Crystal; Case; Method; Remark; Electric quadrupole coupling constant C_Q of the O-17 nucleus [MHz]
amorphous In-Ga-Zn oxide (In:Ga:Zn = 1:3:2); "O atom (bonded to 1 In, 1 Ga and 1 Zn; 2.38 Å from the defect) at an O vacancy holding one H (charge -1; as H on metal; the missing O was bonded to 1 In, 1 Ga and 2 Zn; nearest metals Zn at 1.4 Å, Ga at 1.6 Å, Zn at 2.3 Å, In at 2.4 Å and Ga at 3.4 Å)"; HSE06 on r2SCAN geometries; "such values missed their lab check; a learned potential made the glass; it may ionize in a larger cell; metals trap two of the electrons, and in HSE06 such forms are almost never as stable as charge +1"; 6.01